Calculations on Nb₂Ga₅Pd (space group C222) with r2SCAN meta-GGA yield an average distance between Ga and its 12 nearest neighbours of 2.831 angstrom.